First-principles data

formula; system; theory; remark; result
the gas-phase dissociative electron attachment e⁻ + InH3(PMe3) → InH3⁻ + PMe3; -; CCSD(T)//ωB97X-D3(BJ); not checked against measurements; 0 K thermochemical threshold energy 0.31 eV
the aqueous cleavage of the Si-N bond of Si(OH)3-NH2 (a cluster model of silicon nitride) by water (helped by NH3); 3 further explicit waters, etchant at 1 mol/L, associative path; r2SCAN-D4/SMD//B3LYP-D4; "this method missed its lab check; the change with temperature is unreliable; ωB97M-V's Si-N barriers are far below those from measured etch rates"; log10 of the pseudo-first-order Eyring rate constant per bond in s⁻¹ at 80 °C and 1 mol/L etchant 6.3
wurtzite BeO; Ru interstitial (Ru_{i}); DD-RSH-CAM; "a lower state may be missing; less sure for a partly filled d or f shell; the carriers may be the host's own; a charge may not be stable; the host's gap may be too wide; this method missed its lab check"; "(4+/3+) level relative to the valence band maximum 1.55 eV; (4+/3+) level's depth below the conduction band minimum 10.13 eV"
Pt(111)-mediated dissociation AlH(N(CH3)3)_ad → Al(N(CH3)3)_ad + H_ad; -; RPBE//rev-vdW-DF2; "a pose with a barely broken bond is lower; the saddle is mainly another motion than the bond's breaking"; E_a from the adsorbed reactant 0.04 eV